Calculated properties

Within r²SCAN+rVV10, from the Fermi surface, Te3Se4 [R-3m] is found to have a mean plasma frequency of 9.19 eV.

Within r²SCAN, from the Fermi surface, NiTh2Te6 [Pm] is found to have a mean plasma frequency of 2.02 eV.

Na3In5F12 [Im-3] was studied in r²SCAN+rVV10, from the Fermi surface, where its mean plasma frequency equals 2.43 eV.

Ti3Si [P6_3/mmc] was studied in r²SCAN, from the Fermi surface, where its mean plasma frequency equals 2.83 eV.

VNiB3 [Cmcm] was studied in r²SCAN, from the Fermi surface, where its mean plasma frequency equals 3.16 eV.

Within r²SCAN, from the Fermi surface, La5Ir3 [P4/ncc] is found to have a mean plasma frequency of 1.74 eV.

Ba5SnBr4 [I4/m] was studied in r²SCAN, from the Fermi surface, where its mean plasma frequency equals 2.87 eV.

BaAcC4 [C2/m] was studied in r²SCAN, from the Fermi surface, where its mean plasma frequency equals 3.51 eV.

Within r²SCAN, from the Fermi surface, HfZrN2 [P63/mmc] is found to have a mean plasma frequency of 1.77 eV.

Within r²SCAN, from the Fermi surface, MgAlB4 [Cmmm] is found to have a mean plasma frequency of 5.30 eV.

Cu2Ag2Sn [R-3m] was studied in r²SCAN+rVV10, from the Fermi surface, where its mean plasma frequency equals 7.68 eV.

CaY2Au6 [I4/mmm] was studied in r²SCAN, from the Fermi surface, where its mean plasma frequency equals 4.15 eV.

CsSr2As [R-3m] was studied in r²SCAN+rVV10, from the Fermi surface, where its mean plasma frequency equals 2.02 eV.

Ag4Pd4Au2Po4Te7 [C2/m] was studied in r²SCAN+rVV10, from the Fermi surface, where its mean plasma frequency equals 3.39 eV.

rutile tantalum dioxide was studied in r²SCAN+rVV10, from the Fermi surface, where its mean plasma frequency equals 5.06 eV.

Within r²SCAN, from the Fermi surface, Ga3Al [Pm-3m] is found to have a mean plasma frequency of 12.13 eV.

Within r²SCAN, from the Fermi surface, B19 MoIr [Pmma] is found to have a mean plasma frequency of 6.90 eV.

Pt2Cu4Zn [C2/m] was studied in r²SCAN, from the Fermi surface, where its mean plasma frequency equals 6.11 eV.

TiTeS [P3m1] was studied in r²SCAN+rVV10, from the Fermi surface, where its mean plasma frequency equals 1.69 eV.

Ge3SbO8 [Immm] was studied in r²SCAN, from the Fermi surface, where its mean plasma frequency equals 2.99 eV.

Within r²SCAN+rVV10, from the Fermi surface, Sn3SbAs2 [I4/mmm] is found to have a mean plasma frequency of 8.18 eV.

Sc27Os9C34 [Cm] was studied in r²SCAN+rVV10, from the Fermi surface, where its mean plasma frequency equals 2.04 eV.

Cu2In3Ge [P-4m2] was studied in r²SCAN, from the Fermi surface, where its mean plasma frequency equals 6.84 eV.

MgCu3 [Pm-3m] was studied in r²SCAN, from the Fermi surface, where its mean plasma frequency equals 8.75 eV.